DFT results

Calculations on cubic Al3Zr (Pm-3m) (0.2 at% Al above stoichiometry) with PBEsol + transition-state theory with r2SCAN vibrations (remark: the same calculation in r2SCAN missed its lab check on diffusion in compounds; a lower path may exist) yield a Arrhenius activation energy at 300 °C of the net-transport (not tracer) diffusivity of Zr of 3.33 eV, a log10 of the net-transport (not tracer) diffusivity of Zr in cm²/s at 100 °C of -45.6, a log10 of the net-transport (not tracer) diffusivity of Zr in cm²/s at 300 °C of -30.0 and a log10 of the net-transport (not tracer) diffusivity of Zr in cm²/s at 400 °C of -25.6.
Calculations on orthorhombic SiZr (Cmcm) (stoichiometric compound) with PBEsol + transition-state theory with r2SCAN vibrations (remark: the same calculation in r2SCAN missed its lab check on diffusion in compounds; a lower path may exist) yield a Arrhenius activation energy at 300 °C of the net-transport (not tracer) diffusivity of Zr (along b) of 7.20 eV, a log10 of the net-transport (not tracer) diffusivity of Zr in cm²/s at 100 °C (along b) of -95.7, a log10 of the net-transport (not tracer) diffusivity of Zr in cm²/s at 300 °C (along b) of -61.8 and a log10 of the net-transport (not tracer) diffusivity of Zr in cm²/s at 400 °C (along b) of -52.4.
With PBEsol + transition-state theory with r2SCAN vibrations, we obtain for Zr4Al3 (P6/mmm) (0.2 at.% excess Zr) (remark: the same calculation in r2SCAN missed its lab check on diffusion in compounds; leaves out a mechanism that could be faster; a lower path may exist) a Arrhenius activation energy at 300 °C of the net-transport (not tracer) diffusivity of Zr (in the basal plane) of 2.34 eV, a log10 of the net-transport (not tracer) diffusivity of Zr in cm²/s at 100 °C (in the basal plane) of -37.6, a log10 of the net-transport (not tracer) diffusivity of Zr in cm²/s at 300 °C (in the basal plane) of -26.6 and a log10 of the net-transport (not tracer) diffusivity of Zr in cm²/s at 400 °C (in the basal plane) of -23.6.